DFT results

| Compound | Case | Functional | Remark | Result |
|---|---|---|---|---|
| hydroxylated wurtzite ZnO(0001) (5.6 bridging OH/nm²) | surface Zn atom (bonded to 3 O, and to C of the adsorbate; 1.0 Å below the adsorbate-free surface's top heavy atom) beside reacted ZnEt2 (split into C2H5Zn (on O) and C2H5 (on Zn)), adsorbate coverage of 0.92 per nm² | PBEsol ΔSCF on r2SCAN+rVV10 geometries | its lab check passed, but had no case like this; the slab has an unscreened polarization field; the slab's own field lowers the top's lines by roughly 0.2 eV against the substrate's; other products may be lower | Zn 2p3/2 relative binding energy (substrate line set to zero) -0.06 eV |
| zinc-blende ZnS(110) with a monolayer of H2S (one per top-layer Zn) that is one-third dissociated to SH and H | Zn atom (in C2H5Zn; bonded to C, and to 3 S of the surface) of the adsorbed product of the step S-H* + ZnEt2 → S-ZnEt* + C2H6, adsorbate coverage of 0.82 per nm² | r2SCAN ΔSCF on r2SCAN+rVV10 geometries | its lab check passed, but had no case like this; the surface is metastable, as it has a lower form; the product may have lower forms | Zn 2p3/2 relative binding energy (substrate line set to zero) -0.67 eV; initial-state contribution to the Zn 2p3/2 core-level shift relative to the substrate peak -0.96 eV; ΔBE_final(Zn 2p3/2) vs. substrate peak 0.29 eV |